{"formula": "antifluorite Li2O (111) surface", "case": "5.3 Å film", "xc": "GGA-PBE", "E_vac − E_VBM [eV]": 3.94}
{"formula": "MoSeTe", "sg": "Pmn2_1", "case": "As_Te (site 1 of 2), 12.5% As", "xc": "r2SCAN+D3(BJ)", "unit cell dimension a [angstrom]": 3.382, "b-axis length [angstrom]": 6.148, "c [angstrom]": 13.05, "average bond length at the dopant site (3 nearest neighbors) [angstrom]": 2.536, "ΔV_atom/V_atom [%]": -2.601}
{"formula": "thortveitite-type Sc2Ge2O7", "xc": "GGA-PBE", "density [g/cm³]": 4.083, "mean nearest-neighbour distance [angstrom]": 1.825, "unit cell dimension a [angstrom]": 6.608, "b-axis length [angstrom]": 8.804, "c [angstrom]": 4.978, "conventional-cell β [degrees]": 102.8}
{"formula": "WMoSe3Te", "sg": "P3m1", "case": "V_W^0, 24-atom cell, from the pure elements", "xc": "PET-OMat-S+D3(BJ) (machine-learned potential)", "formation energy E_f [eV]": 4.32}
{"formula": "3R-WS2", "case": "two-dimensional crystal, 2 layers", "xc": "PET-OMat-S+D3(BJ) (machine-learned potential)", "cleaving energy [J/m²]": 0.54}
{"formula": "tetragonal BiOBr", "case": "two-dimensional crystal, 2 layers", "xc": "HSE06@PBE", "calculated electronic band gap [eV]": 3.15, "lab value": "bulk BiOBr (P4/nmm): band gap 2.87 eV"}
{"formula": "yttrium aluminum oxide (YAlO3)", "sg": "Imma", "case": "V_Y^0, 40-atom cell, from the pure elements", "xc": "optB88-vdW", "remark": "doubtful: it includes the strain energy of another functional's geometry", "formation energy E_f [eV]": 13.23}
{"formula": "ordered Ga0.5Al0.5Te", "case": "two-dimensional crystal, under -0.8% of biaxial strain in its plane", "xc": "GGA-PBEsol", "remark": "doubtful", "electron affinity [eV]": 3.66}